DFT results

Compound & Space group & Case & Theory & Total niobium spin population [electrons] & Total silicon spin population [electrons] \\
\hline
diamond cubic Si & Fd-3m & Nb on Si's site, charge -1, spin 1, about Td symmetry & PBEsol on HSE06 geometries & 1.12 & 0.88 \\